First-principles data

dissociation of adsorbed CH3C(CH)N into adsorbed CH3CN and CH on Ni/Si-terminated NiSi(010) (lattice parameters b < a < c) / rev-vdW-DF2 (remark: this method missed its lab check; the barrier may be too low, as DFT didn't follow the whole path) / transition-state energy relative to the adsorbed reactant 1.28 eV
reaction N2H4* → 2 NH2* on Ru(10-15) precovered with 0.6 cymene per nm², 1.69 nm² cell, cymene: p-cymene / RPBE//rev-vdW-DF2 (remark: the search may have missed a lower arrangement of the layer) / transition-state energy relative to the adsorbed reactant 0.42 eV / reverse Ea relative to isolated adsorbed products 2.92 eV
acetylacetonate loss Rh(acac)(CO)2* → Rh(CO)2* + acac* over Rh(111) carrying a preadsorbed Al layer of 11.4 per nm², 1.57 nm² cell, acac: acetylacetonate / optB88-vdW//rev-vdW-DF2 (remark: the same calculation in rev-vdW-DF2 missed its lab check on clean surfaces' barriers; the surface itself rearranges; a bond is so stretched that an adsorbate may be little more than its pieces; it may split as it lands; the layer has a lower arrangement that the search missed; the barrier may be far too high, as the path may not begin at the reactant's lowest pose; the layer rearranges into a higher form than its reference, and a lower one may exist; the search may have missed a lower arrangement of the layer) / transition-state energy relative to the adsorbed reactant 0.51 eV
the reaction Ir(acac)3* → Ir(acac)2* + acac* on Ir(211) precovered with 4.4 Al per nm², 1.82 nm² cell, acac: acetylacetonate / r2SCAN+rVV10//rev-vdW-DF2 (remark: the same calculation in rev-vdW-DF2 missed its lab check on clean surfaces' barriers; DFT didn't follow the whole path) / transition-state energy relative to the adsorbed reactant 1.31 eV / energy of the activated complex relative to the reactant in the gas phase -2.46 eV
scission of Al(CH3)2Cl* into Al(CH3)Cl* and CH3* on Al-terminated θ CuAl2 (001), precovered with 2.2 1-(dimethylamino)-2-propanolate per nm², 1.83 nm² cell, dmap: 1-dimethylamino-2-propoxide / RPBE//rev-vdW-DF2 (remark: the surface itself rearranges; the layer rearranges into a higher form than its reference, and a lower one may exist; getting through the layer probably has a higher barrier) / transition-state energy relative to the adsorbed reactant 0.83 eV / energy of the activated complex relative to the reactant in the gas phase 0.42 eV
reaction Si2Cl6* → SiCl2SiCl3* + Cl* on Si-terminated PtSi(011) (axes b < a < c) precovered with 5.1 F per nm², slab area 1.58 × 10⁻¹⁴ cm² per cell / optB88-vdW//rev-vdW-DF2 (remark: the same calculation in rev-vdW-DF2 missed its lab check on clean surfaces' barriers; the layer rearranges into a higher form than its reference, and a lower one may exist) / transition-state energy relative to the adsorbed reactant 2.70 eV / energy of the activated complex relative to the reactant in the gas phase 2.10 eV / ETS(covered) − ETS(clean), both relative to the gas phase 2.31 eV
scission of surface-bound Ru(PF3)4 into surface-bound Ru(PF3)3 and PF3 on the Al/Ru termination of RuAl(110) / RPBE//rev-vdW-DF2 / transition-state energy relative to the adsorbed reactant 0.32 eV
reaction MoH2Cp2* → MoHCp2* + H* on Si-terminated tetragonal MoSi2(112) precovered with 4.8 CH3 per nm², slab area 1.65 × 10⁻¹⁴ cm² per cell / rev-vdW-DF2 (remark: this method missed its lab check on clean surfaces' barriers; the surface itself rearranges; the layer rearranges into a higher form than its reference, and a lower one may exist) / transition-state energy relative to the adsorbed reactant 0.88 eV / energy of the activated complex relative to the reactant in the gas phase 0.44 eV